Calculated properties

Within GGA-PBEsol, CaMgZnWO6 [R3] is found to have a mean clamped-ion dielectric constant of 4.720, a static refractive index n(0) averaged over directions of 2.172 and an optical anisotropy Δn (ne − no) of 0.054.
Within HSE, SnNi [P63/mmc] (remark: without LO-TO splitting) is found to have a maximum zone-center phonon frequency (no LO-TO splitting) of 267 cm-1.
VMgO3 [Cmcm] was studied in HSE (remark: without LO-TO splitting), where its maximum zone-center phonon frequency (no LO-TO splitting) equals 1021 cm-1.
Within r²SCANh+SOC, ordered Mg0.25Cd0.75Te0.25S0.5Se0.25 [Pm] (remark: doubtful: it includes the strain energy of another functional's geometry) is found to have an alloy formation enthalpy from the Pm parent compounds MgCd3S3Se and MgCd3Te3Se of 22.06 meV per atom.
rhombohedral barium titanate ((0001) plane strained biaxially by +2.4%, remaining dimensions unchanged) was studied in HSE, where its computed Eg^dir equals 4.622 eV. As measured, unstrained BaTiO3 (tetragonal, P4mm) has a smallest direct gap of 3.13 eV (single crystal, 298 K, from k^2 extrapolation, optical absorption edge).
FrCdCl3 [P63/mmc] was studied in PET-MAD-S 1.6 (machine-learned potential), where its lowest optical phonon frequency at Γ (imaginary shown as negative) equals 23.28 cm-1.
Within TM, NiLuF6 [R-3] (at the lattice parameters of LuRhF6) is found to have a total magnetic moment per atom of 0.12 μ_B/atom.
Within GGA-PBEsol, InPtZr [F-43m] is found to have a lowest optical phonon frequency at Γ (imaginary shown as negative) of 143.3 cm-1, a directionally averaged linear coefficient of thermal expansion (CTE) at room temperature of 7.880 ppm/K and a thermodynamic Grüneisen parameter γth at room temperature of 1.635.
AlMg [Cmcm] was studied in LDA (remark: doubtful), where its mean Fermi velocity ⟨vF⟩ equals 9.839 10⁵ m/s.
ordered PtGe0.5Si0.5 [Cm] was studied in RPA@r²SCAN (remark: doubtful: it includes the strain energy of another functional's geometry), where its E_form equals -0.41 eV/atom.
RuLiF6 [P312] (+3% (11-20) biaxial strain) was studied in r²SCAN, where its highest spin moment of any atom equals 1.835 μB, its strain energy equals 4.335 meV per atom and its average in-plane stress (tensile positive) equals 1.838 GPa.
1T-platinum diselenide was studied in OFR2, where its DOS near EF (about ±0.2 eV) equals 0.172 states/eV per atom and its mean Fermi velocity ⟨vF⟩ equals 3.386 10⁵ m/s.